Calculated properties

Q: What does RPBE give for the point defect Ti_i in nickel disilicide [Fm-3m] (remark: not checked against measurements; the real crystal may never be dilute in its defects)?
A: The formation energy relative to that of Ti's most stable site (extreme Si-rich limit, where a native defect costs no energy) is 0.12 eV.